Computed values

| crystal | symmetry | case | method | remark | result |
|---|---|---|---|---|---|
| TaW3Mo3 | Cm | +1% biaxial strain in the (001) plane | PBE | - | calculated band gap 0.00 eV |
| Be3MnAu3Hg | No. 146 | (0001)-plane biaxial strain: -1.5% | PBEsol | - | strain along the (0001) plane normal 1.943 % |
| cubic spinel zinc gallium oxide | - | - | PBE | - | mean atomic volume 10.8 Å3/atom |
| Cd7S2Se5 | No. 166 | - | PBEsol | doubtful | electronic DOS in a window of about ±0.4 eV centered on the Fermi energy 0.142 states/eV per atom |